First-principles data

At the HSE06 level, Na₂CrF₄ [P2₁/c] shows a theoretical band gap of 3.66 eV.
At the r2SCAN+rVV10 level, Rb3HfS3 [C2/m] shows a shortest Hf–S distance of 2.39 angstrom and a shortest Rb–S distance of 3.15 angstrom.
At the r2SCAN+rVV10 level, BaAc₂MnS₅ [I4/mcm] shows a Mn quadrupolar coupling constant CQ (absolute value) of 24.0 MHz, a maximum manganese nuclear quadrupole resonance (NQR) frequency of 7.19 MHz, a Vzz(Ac) of -11.4 ×10²¹ V/m² and an asymmetry parameter of the electric field gradient at Ac of 0.27.
At the r2SCAN level, K₃Rh(C₂O₄)₂Cl₂·4H₂O [C2/m] shows a shortest H–O distance of 0.97 angstrom, a shortest C–O distance of 1.22 angstrom, a shortest Rh–O distance of 2.03 angstrom, a shortest Rh–Cl distance of 2.35 angstrom and a shortest K–O distance of 2.73 angstrom.
According to r2SCAN, Na₂PdAuIn₄ [Amm2] has an average QTAIM charge of Na of 0.81 e, an average QTAIM charge of Pd of -0.98 e, an average QTAIM charge of Au of -1.17 e and an average QTAIM charge of In of 0.13 e.
According to r2SCAN+rVV10, Rb₂CuVSe₄ [Fddd] has an electron effective mass along the a axis of 1.8 m_0, an electron effective mass along b of 3.4 m_0 and an electron effective mass along the c axis of 15 m_0.
According to r2SCAN, Mg₁₃Rh [C2/m] has an electronic DOS at the Fermi energy of 0.30 per eV per atom.
At the r2SCAN+rVV10 level, C₁₈H₂₆CuN₄O₄ [P1̄] shows a Cu local moment of 0.65 μB.
According to r2SCAN, RbCN₃O₆ [P2₁/c] has an E_above_hull of 472 meV/atom, a cohesive energy of 4.02 eV atom⁻¹ and a density ρ of 2.66 g/cm^3.
According to r2SCAN, In₁₂Sn₃Sb [P4/mmm] has a ħω_p of 7.76 eV, a Fermi-surface rms average of vF of 11.6 ×10⁵ m/s, a figure of merit ρ0λ of 9.97 ×10⁻¹⁶ Ω m², a ħω_p,min of 6.21 eV, a plasma frequency along the direction where it is highest of 8.43 eV and a ρ0λ along the best axis of 8.60 ×10⁻¹⁶ Ω m².
According to r2SCAN+rVV10, K2PuI4Cl2 [C2/m] has a me* (DOS) of 16 m_0, an effective density of states in the conduction band at 300 K of 1.6e+21 per cm³, a spacing of the two lowest conduction bands in the spin channel of the CBM of 0.22 eV, a hole effective mass of 1.1 m_0, a m*_DOS,h of 1.6 m_0 and a 300 K effective density of valence-band states NV of 5.1e+19 per cm³.
At the r2SCAN level, SrLaPt₈B₂ [P6/mmm] shows a mean Bader basin volume V_Bader of Sr of 17.5 Å³, a mean Bader basin volume V_Bader of La of 18.8 Å³, a mean Bader basin volume V_Bader of Pt of 19.1 Å³ and a mean Bader basin volume V_Bader of B of 6.3 Å³.
According to r2SCAN+U+rVV10 shifted to the HSE06 gap, K₂MnBr₄Cl₂ [C2/m] has a zero-frequency electronic refractive index of 2.24, an electronic contribution to the dielectric constant of 5.04, a n(589 nm) of 3.00, a Δn(λ → ∞) of 0.267, a birefringence at a wavelength of 589 nm of 0.570 and a photon energy at which the direct absorption coefficient reaches 1 μm⁻¹ of 1.67 eV.
According to r2SCAN, Mg₂In₈Sn [P4/mmm] has an imaginary dielectric function ε2 (interband only) at 0.5 eV of 168, an imaginary dielectric function ε2 (interband only) at 0.75 eV of 102, an imaginary dielectric function ε2 (interband only) at 1 eV of 89, an imaginary dielectric function ε2 (interband only) at 1.25 eV of 57, an imaginary dielectric function ε2 (interband only) at 1.5 eV of 41 and an imaginary dielectric function ε2 (interband only) at 2 eV of 19.
According to r2SCAN, CsZn₄(BO₃)₃ [P2/c] has a theoretical rate of change of the minimum vertical gap with the natural logarithm of volume of -2.41 eV and a bulk modulus (K) of 61.8 GPa.
At the r2SCAN level, La₂TiPt₄Si₃ [P4̄m2] (remark: metallic, and in good metals electrons carry most of the heat) shows a bulk/shear modulus ratio of 2.95, a longitudinal wave velocity of 4.54 km s⁻¹, a transverse speed of sound of 2.19 km s⁻¹, an average speed of sound of 2.46 km s⁻¹, a Debye temperature TD of 276 K and a minimum lattice thermal conductivity of 0.70 W m-1 K-1.